Formula & Symmetry & Case & Theory & Remark & Result \\
\hline
silver (111) surface, bare before adsorption, with 13.9 × 10¹⁴ H atoms/cm² adsorbed & - & 0.86 nm² surface cell & r2SCAN+rVV10 & from a provisional projection & mean ICOHP per H–Ag bond for H adsorbed in an fcc hollow and coordinated to 3 Ag -1.23 eV; average ICOBI(H–Ag) (added H at fcc site, bound to 3 Ag) 0.17 \\
near-interface Ga vacancy, Al2O3 on As-terminated (001) In0.5Ga0.5As & - & at 5.4 Å into In0.5Ga0.5As off interface 1, the As-terminated In0.5Ga0.5As (001) upper face bordering Al2O3, with bonds to 4 As & TASK & one site in one model; a metastable level in HSE06; not converged with the cell's size; the same calculation in HSE06 missed its lab check & (-1/-2) charge transition level above the VBM of In0.5Ga0.5As 0.28 eV \\
clean m-HfO2(001) & - & surface Hf atom (bonded to 4 O, and to O and F of the adsorbate; 0.8 Å below the adsorbate-free surface's top heavy atom) beside intact adsorbed hexafluoroacetylacetone (enol), adsorption density 0.95 nm⁻² & r2SCAN ΔSCF on r2SCAN+rVV10 geometries & its lab check passed, but had no case like this; the surface is metastable, as it has a lower form; its calibration, in a metal, may not carry over; at best metastable, as a reacted form is lower; a bond of the surface opens; less sure for a transition metal in a compound & Hf 4f7/2 core-level binding energy (CLBE, from the surface's pre-adsorption vacuum level, aligned to one measured peak) 22.43 eV \\
α-cristobalite SiO2(101) with 4.9 single silanols per nm² & - & band of the antisymmetric deformation of CH3 bonded to In (4 modes per cell) at the reacting site after the step O-SiMe3* + InMe3 → O-InMe2* + SiMe4 (earlier: SiMe3(NMe2) binds at O-H and loses NMe2 as HNMe2), 1.6 nm² cell & PBEsol & not checked against measurements; another conformer than in r2SCAN+rVV10; the product may have lower forms; rough, from few k-points & IIR per cell (in-plane, x + y) 1.5 km/mol \\
HfSSe (S-Hf-Se from the bottom) on GaSe bilayer with the GaSe layer on AbbA and the HfSSe layer on BaC sites & - & bottom-up stacking notation, uppercase anions, strained into a commensurate 1×1 cell & optB86b-vdW & not checked against measurements; sensitive to the choice of valence shells & interlayer distance between facing atomic planes 3.160 angstrom \\
Mo3Si & Pm-3n & Nb migration by the vacancy mechanism, on Mo's site, paired with a vacancy of Mo & RPBE on r2SCAN geometries & not checked against measurements; activation energies built on it missed their lab check & migration energy along [100] 3.11 eV; upper-bound activation energy for migration in three dimensions 3.22 eV; highest saddle-point energy for solute jumps, relative to the most stable solute–vacancy pair 0.69 eV \\
Si-Si bond cleavage in Si(SiH3)2(OH)-SiH3 (a cluster model of silicon) by OH⁻ in aqueous solution & - & no additional explicit H2O molecules, 1 mol/L etchant, associative route & ωB97M-V/C-PCM//B3LYP-D4 & this method missed its lab check; with so few waters the separated reactants lie too high, so the etchant seems too reactive & reactant-complex free energy at 25 °C, referenced to the free reactants -76.4 kJ/mol; Gibbs energy of activation for TS1 measured from the separated reactants (Si-O formation and H transfer, 25 °C) -20.1 kJ/mol; G(first intermediate, adduct) − G(separated reactants) at 25 °C -73.8 kJ/mol; G(TS2) − G(separated reactants) for the Si–Si bond-breaking step at 25 °C -63.2 kJ/mol; Gibbs energy of the 2nd intermediate with respect to the infinitely separated reactants at 25 °C (bond ruptured, new group attached to the centre) -84.8 kJ/mol; TS3 free energy referenced to the free reactants (H transfer, 25 °C) -73.7 kJ/mol \\
Mn at the symmetric Σ9 (221)[1-10] tilt GB in Rh (fcc) & - & on Rh sites, solute coverage 1.15 atoms/nm² & PBEsol + Landauer transport & the same calculation in r2SCAN missed its lab check on pure metals' clean boundaries; what a magnetic solute adds depends strongly on the functional; may not be converged & change in specific resistance relative to the clean grain boundary 0.030 fΩ m²; areal resistance 0.437 fΩ m²; mean electron reflectance 49.5 %; Landauer conductance divided by cross-sectional area 1.133 ×10¹⁵ S/m² \\
InP (F-43m) at 6.25% Ca occupancy of the In site (1.2×10²¹ Ca atoms per cm³) & - & non-SOC calculation, ordered array of charge-neutral dopants, undoped r2SCAN+rVV10 cell parameters & LAK on r2SCAN geometries & not checked against measurements & ratio of doped to pristine band group velocity at the Fermi level, with supercell folding corrected for 0.72; spectral weight of the band crossing EF after unfolding 76 %; Ca band character at EF 3.7 %; projected weight of the undoped band on the atom to be replaced, at the Fermi surface 1.7 % \\
O-vacancy defect near the HfO2(100) (orthorhombic)/SiO2 (amorphous) interface & - & o-HfO2, d = 4.5 Å from interface 1, 3 Hf neighbours & HISS & one site in one model; a nearby site is lower; a lower state of another sort isn't counted; the same calculation in HSE06 missed its lab check & ε(+2/+1) − E_VBM (orthorhombic HfO2) 4.61 eV \\
TaN & Fm-3m & free-standing 1.09 nm thick (110) film, 7 atomic layers & PBEsol on rescaled r2SCAN geometries & - & density of states at the Fermi level 0.488 states/(eV atom) \\
a 3-atom Nb cluster on bare Ge(100), with buckled dimers (p(2×2)) & - & lowest heaped or upright form & r2SCAN+rVV10 & may include a change of the surface itself; an atom lies within the surface & r_min(Nb-Nb) within the cluster 2.52 angstrom; nearest-neighbor distance to a surface Ge atom 2.67 angstrom; Σq_Bader over the cluster atoms 2.43 e; cluster-projected net spin moment, Hirshfeld scheme 0.0 μ_B; adhesion energy of the cluster to the support, without cluster relaxation energy (positive = attractive) 11.51 eV \\
molybdenum & Im-3m, #229 & atomic sulfur adsorbed on the (110) surface, S adsorbed at the step and coordinated to 2 Mo in the edge row and 1 Mo in the terrace, on unreconstructed stepped (5 4 -1) with 11.5 Å terraces and steps parallel to [1-11], one S every 8.1 Å along the step & PBEsol & converged only to about 0.04 eV & change in work function (Φ − Φ_clean) 0.23 eV \\
MeCpH adsorbed on Al-terminated D023-ZrAl3(110) & - & MeCpH: 1-methylcyclopentadiene & r2SCAN+rVV10//rev-vdW-DF2 & the same calculation in rev-vdW-DF2 missed its lab check on binding energies & harmonic-oscillator adsorption free energy at 10 Pa, 200 °C 0.22 eV; harmonic-oscillator adsorption free energy at 10 Pa, 300 °C 0.50 eV; harmonic-oscillator adsorption free energy at 10 Pa, 400 °C 0.77 eV \\
single I dopant replacing a host atom 0.3 Å under the Ru(10-11) surface & - & relaxed I position: off-site & r2SCAN+rVV10 on rescaled rev-vdW-DF2 geometries & the same calculation in rev-vdW-DF2 missed its lab check on pure metals & energy to replace one ruthenium atom with iodine, referred to gaseous HI less half a molecule of H2 and to solid ruthenium -1.45 eV; impurity segregation energy, E(this site) − E(same site type 4.4 Å deep) -5.24 eV \\
MgZn3Se4 & P-43m, #215 & Sr_Mg, chemically ordered alloy & HSE06 & - & nearest-neighbour distance dNN of Sr (neighbour: Se), charge +2 2.89 angstrom; distance of the Sr atom from the lattice site, charge +2 1.80 angstrom; nearest-neighbour distance dNN of Sr (neighbour: Se), charge 0 2.86 angstrom; distance of the Sr atom from the lattice site, charge 0 0.04 angstrom \\
hydroxylated beta-Ga2O3 (010) surface with 5.8 terminal and 5.8 bridging OH groups per square nanometre & - & reaction O-H* + Ga(NMe2)3 → O-Ga(NMe2)2* + HNMe2 (first ligand exchange), 1.37 nm² surface cell & r2SCAN+rVV10 & not checked against measurements; other bonds change too & reaction energy from separated reactants to adsorbed products, before desorption -1.92 eV \\
amorphous In-Ga-Zn oxide (In:Ga:Zn = 5:1:3) & - & O atom (bonded to 2 In and 1 Ga at 1.87 to 2.13 Å), defect-free, quenched sample 5 & r2SCAN with semicore states & such values missed their lab check; a learned potential made the glass & ¹⁷O C_Q 4.70 MHz \\
hydroxylated wurtzite ZnO(10-10) with 3.0 terminal OH, 3.0 bridging OH and 3.0 H2O per nm² & - & reaction O-H* + MgCp2 → O-Mg(C5H5)* + CpH (first ligand exchange), 1.34 nm² surface cell & HSE06-D3(BJ)//r2SCAN+rVV10 & not checked against measurements & reaction energy at the most stable site found, from separated reactants to separated products -1.35 eV \\
alpha-Al2O3 & R-3c & interstitial Mo, net spin 3 μB at charge +3 and 2 μB at charge +2 & DD-r2SCAN & the same atoms are lower as another defect; such values missed their lab check & vertical emission energy for recombination of a conduction band electron with the defect in charge state +3 4.64 eV; vertical defect-to-conduction-band transition energy, initial charge +2 7.55 eV; vertical transition energy for radiative hole capture, initial charge state +2 2.60 eV; E_abs for hole photoemission to the valence band from q = +3 (vertical) 5.51 eV \\
beta-trisilicon tetranitride & - & C_Si–Ti_Si center, charge +1, spin 1/2, about C1 symmetry, nucleus: Ti with 4 N at 1.85 to 1.97 Å, part of the defect, 3.33 Å from the atom with the most spin & HSE06 & not checked against measurements & CQ(⁴⁷Ti) 40.7 MHz; asymmetry parameter η 0.52 \\
(0001) face of GaN with three quarters of its outermost gallium atoms bound to OH and the remainder to H2O & - & N atom (in C6H8N, which has no bond to the surface; bonded to 3 H and C; donating 3 H bonds to O) of reacted aniline (turned into C6H8N (with H from the slab, with no bond to the surface)), adsorption density 0.95 nm⁻² & r2SCAN+rVV10 & the slab has an unscreened polarization field; the surface is metastable, as it has a lower form; other products may be lower & N-H bond length (min) 1.02 angstrom; max. N-H bond distance 1.10 angstrom; interatomic distance between bonded N and C atoms 1.44 angstrom; H···O length of the shortest donated hydrogen bond 1.44 angstrom; vertical position with respect to the top non-H surface atom prior to adsorption 1.6 angstrom \\
Nb4N3 & I4/mmm, #139 & Fe dissolved, chemical-potential range limited by precipitation of the pure elements or by vacancies forming spontaneously, without other compounds as competing phases & RPBE on r2SCAN geometries & not checked against measurements & activation energy for interstitial diffusion at equilibrium under Nb-rich conditions, referenced to the most stable site 4.02 eV; activation energy for interstitial diffusion at equilibrium under N-rich conditions, referenced to the most stable site 5.40 eV \\
a-In–Ga–Zn–O with cation ratio In:Ga:Zn = 4:1:1 & - & 12 non-hydroxyl O atoms (those within 4 Å of the defect) at interstitial H (charge +1; as a hydroxyl; nearest metals Zn at 2.4 Å, Ga at 2.5 Å, In at 2.6 Å, In at 2.8 Å and In at 2.9 Å) & r2SCAN & not checked against measurements; a learned potential made the glass; without the cell's charged background, about 0.2 eV higher per unit of positive charge & average defect-induced change in the initial-state O 1s binding energy of the same atoms 0.09 eV \\
clean MgO(100) & - & ordered monolayer of the amine C6H7N (R-NH2 → RNH2*, R = phenyl) & r2SCAN+rVV10 on rev-vdW-DF2 geometries & this kind of calculation missed its lab check; at one density or more, not every molecule is bonded to the surface & grafting density giving the lowest per-molecule energy (of 3.25, 3.79 and 4.55) 3.25 molecules/nm² \\
Ti-substituted α-Ga2O3 (R-3c, 1.56% Ti on the Ga site, 6.5×10²⁰ cm⁻³) & - & periodic charge-neutral dopants, lattice of the undoped crystal from r2SCAN, site point group 1, no spin-orbit coupling & LAK on r2SCAN geometries & not checked against measurements; another form is close in energy, and other methods may prefer it & ⟨E⟩ − E_VBM of the lowest majority-spin Ti d conduction-band level 4.96 eV; bottom of the lowest majority-spin Ti d level in the conduction band, above the valence band edge 4.91 eV; E_top(lowest majority-spin Ti d, CB) − E_VBM 5.01 eV; electron filling of the lowest-lying majority-spin titanium d level within the conduction band 0.0 %; Ti-projected weight of the lowest spin-majority Ti d state in the conduction band 86 % \\
adsorbate-free Pt(111) & - & reaction F* + SiMe3* → SiMe3F (ligand's removal by a reducing agent's fragment; following SiMe3F → SiMe3* + F*; the grafted Si is bonded to one Pt of the surface), 1.07 nm² surface cell & r2SCAN+rVV10 & not checked against measurements; its electronic state is in doubt & E_rxn to fully separated products -0.25 eV; energy of reaction to the adsorbed products (desorption not included) -0.84 eV; desorption energy E_des (gaseous product) 0.60 eV \\
HfAu3 & Pmmn, #59 & a < b setting & TASK & not checked against measurements & specific Sharvin conductance, (001) plane 0.377 ×10¹⁵ S/m²; specific Sharvin conductance, (100) plane 0.506 ×10¹⁵ S/m²; specific Sharvin conductance, (010) plane 0.699 ×10¹⁵ S/m²; specific Sharvin conductance, (110) plane 0.565 ×10¹⁵ S/m²; specific Sharvin conductance, (101) plane 0.474 ×10¹⁵ S/m²; specific Sharvin conductance, (011) plane 0.550 ×10¹⁵ S/m² \\
a-GaZnO (Ga:Zn = 2:1) & - & O atom (bonded to 2 Ga and 1 Zn at 1.82 to 1.89 Å), pristine, quenched model 4 & r2SCAN with semicore states & such values missed their lab check; a learned potential made the glass & ¹⁷O C_Q 5.70 MHz \\
interstitial O in amorphous InGaZnO4 of low density (5.53 g/cm³) & - & at a site where it rests at charge 0 as a peroxide ion, with O bonded to Zn at 1.89 Å, In at 2.10 Å, and O bonded to Ga at 1.88 Å, Zn at 2.13 Å & DD-PBE0 & a learned potential made the glass; not checked against measurements, and a related check on crystals missed; a single hole may be bound too weakly; one site in one model & charge-state transition level (0/-) under the CBM 1.25 eV; charge-state transition level (0/-) referenced to the VBM 2.27 eV \\
one Ta atom on free-standing pristine monolayer h-BN, at 4% biaxial tension & - & adsorption geometry, 72-atom sheet under periodic boundary conditions & r2SCAN+rVV10 & - & highest occupied eigenvalue aligned to the electrostatic vacuum potential on the atom's side -4.08 eV; LUMO level, with the atom-side vacuum level as zero -2.65 eV \\
polar Pca2_1 Hf0.5Zr0.5O2(001) slab between the (110) faces of two tungsten electrodes shorted together & - & 8 cation planes thick, ordered alloy, bcc W strained to fit the film, abrupt single-domain model, polarization counted from cubic fluorite, with Ta in place of the metal of the electrode's first plane at its top interface, polarized away from the top interface, at the interface that the polarization points toward & r2SCAN+rVV10 & not checked against measurements & areal number density of film O to electrode W contacts 8.8 per nm²; closest O(film)···W(electrode) contact 2.03 angstrom; average O(film)–W(electrode) bond length 2.10 angstrom; areal number density of film Zr to electrode W contacts 15.1 per nm²; closest Zr(film)···W(electrode) contact 2.81 angstrom; average Zr(film)–W(electrode) bond length 3.25 angstrom \\